{"compound": "Si(001)-(2×1):H surface (termination intact outside the sites involved)", "system": "band of the rock of SiH2 bonded to two Si (one mode per cell) at the reacting site before the step Cl* + H* → HCl(g) (with both atoms from the first of two neighbouring top atoms that aren't dimerised (SiH-Cl and SiH-H); each site atom also has an outer H), 2.4 nm² cell", "method": "DFT-PBEsol", "remark": "not checked against measurements; less sure, as it couples to atoms that were held; rough, from few k-points", "IR intensity per cell summed over both in-plane directions [km/mol]": 15}
{"compound": "α-cristobalite SiO₂(101) with a single-silanol density of 4.9 nm⁻²", "system": "band of the antisymmetric Si-Cl stretch of Cl bonded to Si (mixed with the skeletal bend at Si bonded to C, two Cl and O; one mode per cell) at the reacting site after the step O-H* + Si(nPr)Cl3 → O-Si(nPr)Cl2* + HCl, 1.6 nm² cell", "method": "DFT-PBEsol", "remark": "not checked against measurements; the product may have lower forms", "infrared intensity I⊥ (per cell, field perpendicular to the surface plane) [km/mol]": 3.8}
{"compound": "β-Si₃N₄(0001) surface terminated with 6.0 NH₂ and 6.0 NH per nm²", "system": "band of the N-H stretch of weakly hydrogen-bonded NH bonded to two Si (one mode per cell) at the reacting site before the step N-HfCl3* + NH3 → N-HfCl2(NH2)* + HCl (earlier: HfCl4 binds at N-H and loses Cl as HCl), 1.5 nm² cell", "method": "r2SCAN+rVV10", "remark": "not checked against measurements", "infrared intensity I⊥ (per cell, field perpendicular to the surface plane) [km/mol]": 12}
{"compound": "hydroxylated monoclinic HfO2(-111), with 2.3 terminal OH and 2.3 bridging OH per nm²", "system": "band of the bend of OH bonded to Hf (mixed with the torsion of OH bonded to Hf; the higher in wavenumber of 2 such; one mode per cell) at the reacting site after the step Mo(CO)6 → Mo(CO)5* + CO, 1.3 nm² cell", "method": "rev-vdW-DF2", "remark": "not checked against measurements; the product may have lower forms", "infrared intensity I⊥ (per cell, field perpendicular to the surface plane) [km/mol]": 12}
{"compound": "H–Ge(100)(2×1) with one Ge–H bond per dimer atom", "system": "band of the rock of CH3 bonded to Si (mixed with the antisymmetric Si-C stretch of CH3 bonded to Si; the 2nd highest in wavenumber of 3 such; 2 modes per cell) at the reacting site after the step Ge-H* + SiMe3(NMe2) → Ge-SiMe3* + HNMe2, 1.3 nm² cell", "method": "rev-vdW-DF2", "remark": "not checked against measurements; the product may have lower forms", "infrared intensity I⊥ (per cell, field perpendicular to the surface plane) [km/mol]": 1.3}
{"compound": "hydroxylated α-Al2O3(0001), with 15.3 bridging OH per nm²", "system": "band of the Mo-O stretch of O bonded to Al and Mo (mixed with the bend of OH bonded to Mo; one mode per cell) at the reacting site after the step O-MoF5* + H2O → O-MoF4(OH)* + HF (earlier: MoF6 binds at O-H and loses F as HF), 1.4 nm² cell", "method": "rev-vdW-DF2", "remark": "not checked against measurements; the product may have lower forms", "infrared intensity I⊥ (per cell, field perpendicular to the surface plane) [km/mol]": 130}